DFT results

According to r2SCAN+rVV10 with HSE06 band edges, antisite aluminum on the lithium sublattice (AlLi) in chalcopyrite lithium aluminum telluride (in the growth that favours it most) has a formation energy with Fermi level at valence band top (charge +2) of -1.81 eV, a formation energy with Fermi level at valence band top (charge +1) of -0.06 eV, a formation energy with Fermi level at valence band top (charge 0) of 1.70 eV, a formation energy with Fermi level at valence band top (charge -1) of 4.56 eV, a formation energy with Fermi level at valence band top (charge -2) of 7.60 eV and a formation energy with Fermi level at valence band top (charge -3) of 11.01 eV.